Simulation summary

CuAu-ordered GaAlN2 | PBEsol | calculated minimum vertical band gap 2.799 eV
monoclinic Al1 B2 N3 (space group Cm) | HSE06 | calculated minimum vertical band gap 4.617 eV